Computed values

At the r2SCAN-D4//ωB97X-D3(BJ) level, the gas-phase dissociative electron attachment e⁻ + Sn(nBu)Cl2 → SnCl2⁻ + nBu (remark: not checked against measurements) shows a thermodynamic threshold energy at 0 K of -0.82 eV.